First-principles data

[r²SCAN] Cu Σ5(310) GB model 2 with O_i at site 2 and S_Cu at the tight site: mean segregation energy ΔE_seg per point defect = -1.21 eV, GB energy = -0.65 J/m^2, grain-boundary free volume = 1.51 Å
[a tunnelling model on HSE06 with spin–orbit coupling] Si/amorphous Mo0.33Si0.67 interface (sample 1) with Sn in place of Si at site 2 of layer 1 (neighboring atoms: 2 Mo and 3 Si): log₁₀ of contact resistivity ρc in Ω-cm² = -8.55
[r2SCAN (CP2K, on a learned potential's structure, mesh: 2)] silicon atom jump along Si(0)-Si(III)-O at the interface between Si(001) and SiO2 (model A, entry 14, with Si-Si distance 2.34 Å and Si-O-Si angle 138°): E_f (relative to the atom in c-Si) = 4.06 eV
[CCSD(T) at the basis limit] H3C-SiH2CH3 bond activation by insertion of AlH: insertion TS energy relative to isolated reactants = 126.33 kJ/mol, E(products) − E(reactants) = -105.95 kJ/mol
[r²SCAN] arsenic impurity occupying silicon site 4 in plane 3, surrounded by 4 Si, at an amorphous Ti0.50Si0.50 contact on silicon (sample 26): volume expansion caused by the dopant = 4.67 Å³, residual energy (dopant removed) = 0.0010 eV, magnitude of the residual volume change after removing the dopant = 0.37 Å³
[r2SCAN (VASP)] oxygen on the (111) face of platinum after a 1-langmuir dose of O2 at 400 K: adsorption energy E_ads of the final O adatoms = -1.20 eV, mean adsorption energy of oxygen = -1.20 eV
[r2SCAN (our DFT code, four layers)] oxygen on Pd(111): differential O chemisorption energy (1/2 → 1 ML) = 0.58 eV
[r2SCAN (VASP, on a learned potential's structure)] Si(110)/SiO2 interface model A with P hopping via Si³⁺-O-Si³⁺ (site 29, θ(Si-O-Si) = 150°): E_f (relative to the atom in c-Si) = 3.81 eV
[r2SCAN (VASP, four layers)] O adsorbed on monolayer Re on Ir/Pd(111) under -4.9% strain: adsorption energy of oxygen at a coverage of 1/4 ML = -3.15 eV, differential adsorption energy of oxygen on going from 1/4 to 1/2 monolayer = -3.07 eV
[r2SCAN (VASP, unrelaxed, spin orbit: False)] substitutional tin dopant at the amorphous-Ti0.50Si0.50-on-Si contact (wide sample 9, atomic layer 1, Si site 2, neighbouring atoms: 1 Ti and 4 Si): segregation energy ΔE_seg vs. bulk = 0.02 eV, ΔΦBn = -0.011 eV
[HSE06 with spin–orbit coupling] P_Si at the a-Ti0.62(Si,Ge)0.38/Si0.5Ge0.5 contact (sample 2, plane 3, site 1, neighbours: 1 Ge, 3 Si): segregation energy ΔE_seg vs. bulk = -0.89 eV, ΔΦBn = -0.515 eV
[r2SCAN (VASP, on a learned potential's structure, repeats: 2x2x1)] O hopping along O-Si⁴⁺-O in amorphous SiO2, model D (around 80: Si-O-Si 128° and 124°): E_f (relative to the atom in c-Si) = 4.11 eV
[HSE06 with spin–orbit coupling] B for Si in plane 4 (site 1, with 4 Si as neighbours) at a contact of amorphous Ti0.50Si0.50 on Si, sample 5: segregation energy ΔE_seg vs. bulk = -1.14 eV, ΔΦBn = 0.670 eV
[PET-MAD (a learned potential)] Cu Σ27(115) with C_i at GB site 1 (2× cell): mean segregation energy ΔE_seg per point defect = -0.77 eV, grain-boundary free volume = 0.281 Å
[HSE06] Ge hopping along B(for Si⁰)-Si³⁺-O at a Si(001)/SiO2 interface, model A (entry 25: Si-Si 2.34 Å, Si-O-Si 140°): net energy change on hopping = -0.460 eV
[r2SCAN (our DFT code, unrelaxed, k points: 4)] interstitial B in the amorphous film of an a-Ti0.33(Si,Ge)0.67/Si0.5Ge0.5 contact (site 2, coordinated by 1 Ti, sample 4): segregation energy ΔE_seg vs. bulk = -0.21 eV, ΔΦBn = -0.001 eV
[HSE06 with spin–orbit coupling] Sn-on-Si substitution with 1 Ti, 2 Ge and 2 Si neighbours at the a-Ti0.33(Si,Ge)0.67-on-Si0.5Ge0.5 contact (layer 1, site 2, sample 2): segregation energy ΔE_seg vs. bulk = -0.11 eV, ΔΦBn = -0.045 eV
[HSE06 (our DFT code, unrelaxed, k points: 2)] phosphorus impurity occupying silicon site 1 in plane 2, surrounded by 4 Si, at an amorphous Co0.50Si0.50 contact on silicon (sample 2): segregation energy ΔE_seg vs. bulk = -0.95 eV, ΔΦBn = -0.500 eV
[r2SCAN (VASP)] oxygen on the (111) face of aluminum after a 1000-langmuir dose of O2 at 250 K: adsorption energy E_ads of the final O adatoms = -5.05 eV, mean adsorption energy of oxygen = -5.05 eV
[r2SCAN (VASP, unrelaxed, k points: 2)] phosphorus impurity occupying silicon site 1 in plane 3, surrounded by 4 Si, at an amorphous Ti0.33Si0.67 contact on silicon (sample 3): segregation energy ΔE_seg vs. bulk = -0.41 eV, ΔΦBn = -0.810 eV
[LDA (SIESTA, unrelaxed, basis: double-ζ polarised, grid ry: 400, mesh ang: 28, reach ang: 12, transmission mesh ang: 130)] Σ5(310) boundary in a bicrystal of molybdenum: specific resistance = 0.614 fΩ m²
[HSE06 (VASP, on relaxed structures, arrangements: 3, force limit: 0.015, test path: True)] C migration along O-Si⁴⁺-O in a-SiO2 under +0.2% strain (model A, around site 100, Si-O-Si angles 144° and 140°): Em = 2.13 eV
[r²SCAN] a Σ5(310) grain boundary in W with C in hole 1: mean segregation energy ΔE_seg per point defect = -2.83 eV, GB energy = -0.46 J/m^2, grain-boundary free volume = 0.422 Å, specific resistance = 2.224 fΩ m²
[MP2 (Psi4)] insertion of BF into the Cl2HSi–Cl bond: E(products) − E(reactants) = -178.51 kJ/mol
[CCSD(T) at the basis limit] insertion of SiH(NH2) into the H3Si–Br bond: E(separated reactants) − E(complex) = 8.53 kJ/mol, insertion TS energy relative to isolated reactants = 24.84 kJ/mol, E(products) − E(reactants) = -167.24 kJ/mol
[CCSD(T) at the basis limit] H3Si-NH2 bond activation by insertion of CF(OH): E(separated reactants) − E(complex) = -60.18 kJ/mol, insertion TS energy relative to isolated reactants = 53.81 kJ/mol, E(products) − E(reactants) = -122.45 kJ/mol
[the mean of r2SCAN and BEEF-vdW] oxygen on a monolayer of Pt on Ru(0001), after 1000 L of O2 at 400 K: adsorption energy E_ads of the final O adatoms = -0.37 eV, mean adsorption energy of oxygen = -0.31 eV
[ωB97M-V (PySCF, def2-TZVPD)] H3CH2Si-NH2 bond activation by insertion of CF(OH): E(separated reactants) − E(complex) = -58.94 kJ/mol
[RPA (GPAW, free layers: 2, k points: 12, layers: 4, spin orbit: False)] O on the Ru(0001)-supported Re monolayer with an interlayer of Co: differential O chemisorption energy (1/2 → 1 ML) = -3.33 eV
[kinetic Monte Carlo on the mean of r2SCAN and BEEF-vdW] oxygen on the (0001) face of osmium after a 30-langmuir dose of O2 at 200 K: O coverage = 0.68 ML
[HSE06] H hopping along Si⁰-Si²⁺-O at a thick Si(001)/SiO2 interface, model H (entry 20: Si-Si 2.41 Å, Si-O-Si 140°) with charge +1: formation energy E_f with respect to the atom in crystalline silicon and a host of the same charge = -1.55 eV
[CCSD(T) at the basis limit] gas-phase (HO)3Si–OSiH3: Si-O bond energy = 6.300 eV, reaction energy with atomic fluorine = -0.891 eV, ΔE for the reaction with a CF radical = -1.767 eV